## TiCu₂Al (110) (space group P4mm, #99), d_slab = 8.3 Å
EAM (force field) results
surface energy: 1.30 J m-2

## PtGe₂ (platinum digermanide) (space group Pnnm, #58), (010) surface plane, d_slab = 15.5 Å
optB86b-vdW results
remark: doubtful: it includes the strain energy of another functional's geometry
surface energy: 1.41 J m-2

## SnSiO4 (space group Cmmm), (010) surface, 9.6 Å film
r²SCAN results
surface energy: 1.52 J m-2

## Na (space group Pm-3n), (001) surface, 10.8 Å film
PW91 results
remark: doubtful: it includes the strain energy of another functional's geometry
surface energy: 0.22 J m-2
expt.: Na (bcc, Im-3m): mean surface energy = 0.273 J/m² (polycrystal, ultrasonic measurement)

## wolframite indium tantalate (001), d_slab = 7.8 Å
PET-OMAD-S (machine-learned potential) results
surface energy: 1.49 J m-2

## YAl2N3 (space group Cmc21), (110) surface, 15.0 Å film
rev-vdW-DF2 results
remark: doubtful: it includes the strain energy of another functional's geometry
surface energy: 1.83 J m-2

## FePdSi₂ (001) (space group P2₁, #4), d_slab = 18.7 Å
LDA results
remark: doubtful: it includes the strain energy of another functional's geometry
surface energy: 2.21 J m-2

## CoAgSb2 (space group P-3m1), (10-10) surface, 7.0 Å film
LDA results
surface energy: 0.97 J m-2

## HfNbO4 (space group I41/a), (001) surface, 7.8 Å film
WC results
remark: doubtful: it includes the strain energy of another functional's geometry
surface energy: 1.32 J m-2

## ZrO₂ (zirconium dioxide) (space group Pca2₁, #29), (100) surface plane, d_slab = 7.9 Å
rigid-ion Morse (force field) results
remark: doubtful: the cells may differ in a second way, such as a distortion that only some of them made, so their differences needn't come from the stated change
surface energy: 2.10 J m-2
expt.: ZrO2 (monoclinic, P21/c): mean surface energy = 2.9 J/m² (surface enthalpy, hydrated surface, averaged over facets, calorimetry on nanoparticles)

## PbCdTe₂ (112̄0) (space group R3̄m, #166), d_slab = 8.8 Å
optB86b-vdW results
remark: doubtful: it includes the strain energy of another functional's geometry
surface energy: 0.39 J m-2

## Sc3In2N5 (space group Immm), (010) surface, 9.2 Å film
PBE results
surface energy: 0.93 J m-2

## RuAl2 (space group I4/mmm), (100) surface, 9.5 Å film
TPSS results
remark: doubtful: it includes the strain energy of another functional's geometry
surface energy: 2.72 J m-2

## FeCo₂Ni (110) (space group P4/mmm, #123), d_slab = 6.9 Å
MEAM (force field) results
surface energy: 2.20 J m-2

## B₂NAs (010) (space group Cm, #8), d_slab = 7.0 Å
PBE results
surface energy: -0.35 J m-2

## Pd₂InSb (100) (space group Pmma, #51), d_slab = 10.5 Å
r²SCAN results
remark: doubtful: it includes the strain energy of another functional's geometry
surface energy: 0.61 J m-2

## Cd2Zn3S3Se2 (space group R3m), (11-20) surface, 3.9 Å film
PBE results
remark: doubtful: it includes the strain energy of another functional's geometry
surface energy: 0.24 J m-2

## TiTaSi₄ (110) (space group F222, #22), d_slab = 4.2 Å
PET-OMat-S (machine-learned potential) results
surface energy: 1.75 J m-2

## ordered CoGe₀.₅Si₀.₅ (001) (space group P2₁, #4), d_slab = 8.9 Å
PBE results
remark: doubtful: it includes the strain energy of another functional's geometry
surface energy: 1.83 J m-2

## orthorhombic lanthanum scandate (100) (space group Pnma, #62), d_slab = 5.8 Å
PBEsol results
surface energy: 1.12 J m-2

## Be₃ZnO₄ (110) (space group Amm2, #38), d_slab = 3.9 Å
PBE results
remark: doubtful: it includes the strain energy of another functional's geometry
surface energy: 1.57 J m-2

## VS (space group Pnma), (100) surface, 8.8 Å film
PBE results
surface energy: 0.98 J m-2

## 1T-rhodium ditelluride (101̄0) (space group P3̄m1, #164), d_slab = 6.8 Å
PET-OMAD-S (machine-learned potential) results
surface energy: 0.65 J m-2

## TiMoN₂ (112̄0) (space group P6̄m2, #187), d_slab = 7.1 Å
PET-OMAD-S (machine-learned potential) results
surface energy: 2.80 J m-2